Calculated properties

Cd2SnSiO6 (space group R3) by AM05 => volume 12 Å³/atom
Sc3AlO6 (space group R3) by PBE => volume 11 Å³/atom